Crystal, Space group, System, Functional, Remark, Result
FeB-type TiSi, Pnma, -, revTPSS, -, V/N 15 Å^3/atom
Br2IIn, C2/m, -, TASK, doubtful, hole conductivity effective mass (directional harmonic mean) 0.737 m0
CrB-type YSi, Cmcm, -1.6% uniaxial strain along [100], HSE06, -, "electronic density of states near the Fermi level (within about 0.2 eV) 0.420 states/eV per atom; mean Fermi velocity ⟨v_F⟩ 5.583 10⁵ m/s; E(ε) − E(0) 2.523 meV per atom; uniaxial stress (+ tensile, − compressive) -2.335 GPa"
Fe2MnMo3Nb3W3, Imm2, -, PBEsol+DMFT, -, largest screened d-shell local moment in the paramagnetic phase 1.029 μB; max. d-shell μ_inst 2.012 μB; quasiparticle mass renormalisation 1.816
AgAl3Si2Y3, P-62m, -, PET-OMat-S (machine-learned potential), -, "c44 68.32 GPa; Poisson's ratio from the Hill-averaged bulk and shear moduli 0.260; aggregate compressional wave velocity V_P 5.704 km s⁻¹; speed of sound (shear waves, polycrystal) 3.248 km s⁻¹; Debye temperature derived from elastic moduli 396.1 K"
HfTe, I41md, [110]–[001] shear strain: +4.5%, r2SCAN, without LO-TO splitting, highest optical phonon frequency at Γ 186 1/cm
rubidium iodate, R3m, -, PBEsol, -, min. optical phonon freq. at Γ (imag. as negative) 78.56 1/cm; mean high-frequency relative permittivity 3.917; directionally averaged long-wavelength refractive index 1.979; extraordinary minus ordinary refractive index -0.154
Au3BaPt2, Cmmm, -, HSE06, -, V/N 21 Å^3/atom
ordered Cd0.2Mg0.8S0.4Te0.6, Cm, -, PBEsol, -, V/N 29 Å^3/atom
Lu2HfN3, P-3m1, on the lattice of Y2HfN3, PET-OMat-S (machine-learned potential), without LO-TO splitting, highest optical phonon frequency at Γ 478 1/cm
InYSn2, P4/mmm, -, LDA, without LO-TO splitting, highest optical phonon frequency at Γ 165 1/cm
ordered Hg0.25Mg0.75Se0.75Te0.25, P3m1, -, PBEsol, without LO-TO splitting, highest optical phonon frequency at Γ 284 1/cm